ScHf2ZrN (space group Cmcm) was studied in PBE, where its formation energy referenced to the Cmcm phases of ScZr<sub>3</sub>N and ScHf<sub>3</sub>N equals -12.57 meV/atom.